Simulation summary

ordered Hf0.5Zr0.5W2 [F-43m, cubic], neutral vacant Hf site, pure-element reservoirs, 24-atom supercell | PET-OMat-S (machine-learned potential) | defect formation energy 5.36 eV
α-elemental thallium, neutral O at an interstitial site, (0001) biaxial strain ε = -1%, 36-atom cell, relative to the pure elements | MACE-MPA-0 (machine-learned potential) | defect formation energy -1.44 eV
Sn2Si7C [P1, triclinic], neutral antisite C on the Sn sublattice (site 1 of 2), pure-element reservoirs, 30-atom supercell | PET-OMat-S (machine-learned potential) | defect formation energy 0.88 eV
GeSi3C3Sn [P3m1, trigonal], neutral antisite Si on the C sublattice (site 3 of 3), pure-element reservoirs, 32-atom supercell | optB86b-vdW (remark: doubtful: it includes the strain energy of another functional's geometry) | defect formation energy 1.71 eV